Simulation summary

Li3TaS4 (I-42m, #121)
functional: r2SCANh
volume: 22 Å³ per atom

Ba2BC2N2(CN) (P21/m)
functional: r2SCAN
volume: 19 Å³ per atom